First-principles data

We ran EAM (force field) on alpha-Zr (strained +2.25% in shear between [0001] and [11̄00]) and found that its ΔE vs. the undeformed cell is 1.776 meV per atom and its shear stress σs is 1.075 GPa.
We ran MACE-MPA-0 (machine-learned potential) on NaAg4Br5 (space group C2/m) (+2.4% biaxial strain in the (001) plane, other dimensions held) and found that its ΔE vs. the undeformed cell is 6.332 meV per atom and its mean in-plane normal stress in the tension-positive convention is 1.539 GPa.
We ran MACE-MPA-0 (machine-learned potential) on TiMn2 (space group P63/mmc) (-2.4% biaxial strain in the (0001) plane) and found that its ΔE vs. the undeformed cell is 14.05 meV per atom and its mean in-plane normal stress in the tension-positive convention is -7.788 GPa.
We ran MACE-MPA-0 (machine-learned potential) on IrCoAl4 (space group Cmmm) (+0.75% uniaxial strain along [100]) and found that its ΔE vs. the undeformed cell is 0.798 meV per atom and its tension-positive uniaxial stress is 2.136 GPa.
When C15 TaV₂ (space group Fd3̄m) (+1.5% uniaxial deformation along [001], cell otherwise fixed) is calculated with PBE, the ΔE vs. the undeformed cell is 2.501 meV per atom and the tension-positive uniaxial stress is 3.693 GPa.
When rutile VO2 (space group P42/mnm) (-1.2% biaxial strain in the (110) plane) is calculated with PET-OMat-S (machine-learned potential) (remark: doubtful: it relaxed to a cell whose proportions differ from the given one's by over 8%), the ΔE vs. the undeformed cell is 5.121 meV per atom and the mean in-plane normal stress in the tension-positive convention is -6.760 GPa.
When delta-MoN (space group P6₃mc) ((0001) biaxial strain, ε = +1%) is calculated with MACE-MPA-0 (machine-learned potential), the ΔE vs. the undeformed cell is 3.121 meV per atom and the mean in-plane normal stress in the tension-positive convention is 4.871 GPa.
When Fe₂CoPtNi₄ (space group Pmm2) (+4.5% uniaxial deformation along [010], cell otherwise fixed) is calculated with EAM (force field), the ΔE vs. the undeformed cell is 14.32 meV per atom and the tension-positive uniaxial stress is 8.539 GPa.
We ran PET-OMat-S (machine-learned potential) on InGa3P3As (space group Cm) (-3% biaxial strain in the (001) plane, other dimensions held) and found that its ΔE vs. the undeformed cell is 21.65 meV per atom and its mean in-plane normal stress in the tension-positive convention is -5.407 GPa.
We ran PBEsol on MgCuP (space group Pnma) ((100) biaxial strain, ε = +1%) and found that its ΔE vs. the undeformed cell is 1.831 meV per atom and its mean in-plane normal stress in the tension-positive convention is 2.156 GPa.
We ran PET-OMAD-S (machine-learned potential) on GeSi₂N₄ (space group Pm) (+1% axial strain in the [010] direction) and found that its ΔE vs. the undeformed cell is 1.368 meV per atom and its tension-positive uniaxial stress is 3.983 GPa.
When ordered ZnSe₀.₅Te₀.₅ (space group R3m) (+3% uniaxial deformation along [0001], cell otherwise fixed) is calculated with LDA, the ΔE vs. the undeformed cell is 7.518 meV per atom and the tension-positive uniaxial stress is 3.218 GPa.
We ran GFN1-xTB (tight binding) on WMoS3Se (space group P3m1) (-0.75% biaxial strain in the (0001) plane) (remark: doubtful: it relaxed to a cell whose proportions differ from the given one's by over 8%) and found that its ΔE vs. the undeformed cell is 1.292 meV per atom and its mean in-plane normal stress in the tension-positive convention is -1.552 GPa.
When Fe₄CoNi₃ (space group P4mm) ((100) biaxial strain, ε = +1.2%) is calculated with MEAM (force field), the ΔE vs. the undeformed cell is 3.427 meV per atom and the mean in-plane normal stress in the tension-positive convention is 3.943 GPa.
We ran MACE-MPA-0 (machine-learned potential) on ordered Sn₀.₁Ge₀.₆Si₀.₃ (space group Cm) (+2.4% uniaxial deformation along [100], cell otherwise fixed) and found that its ΔE vs. the undeformed cell is 5.265 meV per atom and its tension-positive uniaxial stress is 2.911 GPa.
When CSi2 (space group C2/m) (-2.4% biaxial strain in the (100) plane, other dimensions held) is calculated with PBE (remark: doubtful), the ΔE vs. the undeformed cell is 15.96 meV per atom.